formula	space group	functional	result
Y4Hf3O12	P-1, No. 2	DFT-r2SCAN	average Bader volume of Y 12.2 Å^3; average Bader volume of Hf 10.3 Å^3; average Bader volume of O 14.0 Å^3
Sc3Au2Al	P4/mmm, No. 123	DFT-r2SCAN	average Bader volume of Sc 11.5 Å^3; average Bader volume of Au 28.3 Å^3; average Bader volume of Al 25.2 Å^3